Calculated properties

GdGaF6 (gadolinium gallium fluoride) (Fm-3m) / r²SCAN / density: 4.10 g/cm^3 / decomposition energy (negative if stable): 61 meV per atom / cohesive energy (E_coh): 5.11 eV/atom